First-principles data

Crystal & Symmetry & Case & Functional & Result \\
\hline
cobalt palladium silicide CoPd$_5$Si$_3$ & I$\bar{4}$m2 & - & LDA & D(E) averaged from about 0.2 eV below to about 0.2 eV above E$_F$ 0.374 states/eV per atom \\
Sr$_3$Fe$_2$O$_4$F$_2$ & I4/mmm & - & r2SCAN & transverse elastic wave velocity in the polycrystal 2.801 km/s; Debye temperature Θ$_D$ from the average sound velocity 388.1 K \\
intermetallic Ni$_2$Fe$_2$Co$_2$Pd & Cm & R3m ordered phase, 25% dissimilar pairs & PBEsol & D(E) averaged from about 0.4 eV below to about 0.4 eV above E$_F$ 1.303 states/eV per atom; spin polarization P close to the Fermi level -46.30 %; largest local magnetic moment (spin contribution) 2.540 Bohr magnetons; energy relative to the Pm ordering with 46% unlike pairs 14.72 meV/atom \\
KScIn2Br6 & R3 & at 3 GPa & LDA & theoretical minimum vertical band gap 2.507 eV \\